When CaRhAs in P42/mmc is calculated with DFT (r2SCAN) (remark: doubtful), the reflectance at 589 nm is 56.10 %, the refractive index n (λ = 589 nm) is 1.048, the absorption index k at 589 nm is 2.314 and the refractive index n (λ = 193 nm) is 1.691. We ran hybrid DFT (HSE06) on CdGa2S2Se2 in P1 and found that its K_0 is 39 GPa. We ran DFT (r2SCAN) on ZrNb2VN4 in P2/m (ferromagnetic configuration) and found that its enthalpy of formation is -1.39 eV/atom. When LuScH4F2 in I4/mmm is calculated with hybrid DFT (HSE06), the enthalpy of formation is -1.61 eV/atom.